Calculated properties

PdAl intermetallic (P2₁3, cubic), Cu(Pd), substitution level 1/16 by HSE06 -> density of states within about 0.4 eV of the Fermi level 0.183 states/eV per atom
Ba₂AgHg₃Ga₆ intermetallic (P6̄m2, hexagonal) by HSE12s -> volume 23.8 Å³ per atom
Ni₂Ag₂In₅Bi intermetallic (P3m1, trigonal), (112̄0) surface, t_film = 9.0 Å by LDA -> density of states within about 0.2 eV of the Fermi level 0.466 states/eV per atom
Hg₃Zn₅SSe₇ (Pm, monoclinic), Sᵢ[0], relative to the pure elements, supercell of 32 atoms by PET-MAD-S 1.6 (machine-learned potential) -> defect formation energy 1.47 eV
Fe₈Ir intermetallic (I4/mmm, tetragonal) by N12 -> calculated band gap 0.00 eV
YClBr₂ (C2/m, monoclinic) by HSE06+BSE -> binding energy of the lowest direct exciton 1.029 eV, energy of the lowest bright exciton 4.330 eV, refractive index at 589 nm with excitons 2.003
rubidium scandium sulfide (RbScS₂) (R3̄m, rhombohedral), (112̄0) surface, t_film = 7.6 Å by HISS -> electron affinity 1.68 eV
lanthanum nickel ruthenium oxide (La₂NiRuO₆) (P2₁/c, monoclinic), (010) surface, t_film = 5.6 Å by HSE06 (remark: doubtful: the run may have ended in a false, metastable or unconverged electronic or spin state) -> ionization potential 5.39 eV
PdAg intermetallic (P6̄m2, hexagonal), (112̄0) surface, t_film = 5.6 Å by PBEsol -> work function 4.78 eV
Pu₂Pt₂In intermetallic (P4/mbm, tetragonal), (100) surface, t_film = 11.3 Å by optB86b-vdW (remark: not the ground state; doubtful: it includes the strain energy of another functional's geometry) -> surface energy 1.60 J/m²
MgCu₂SiS₄ (Pmn2₁, orthorhombic), Re(Cu), substitution level 1/8 by r2SCAN (remark: doubtful: differences from other cells or methods may come from unequal k-meshes, smearings or other settings) -> largest spin moment on one atom 0.893 μB
Cs₂IrCl₄Br₂ (I4/mmm, tetragonal), (101) surface, t_film = 11.9 Å by r2SCAN -> electron affinity 5.63 eV
Cs2KMoF6 (Fm-3m), Ba substituting for Cs, 1 in 6 by HSEsol (remark: doubtful: the cell's symmetry or starting geometry may have kept it from a lower structure) -> calculated widest gap near the Fermi level 2.347 eV, calculated gap between filled and empty levels 0.000 eV
Ta₃In intermetallic (P4/mmm, tetragonal), (110) surface, t_film = 12.1 Å by BLYP -> work function 4.03 eV
La₃Pt₂NiIn₃ intermetallic (P6̄2m, hexagonal) by PBEsol -> energy of formation -0.83 eV per atom
InAl5P4Sb2 (P3m1), neutral Al vacancy (site 1 of 5), 48-atom cell, from the pure elements by r2SCAN+SOC (remark: doubtful: it includes the strain energy of another functional's geometry) -> defect formation energy 3.68 eV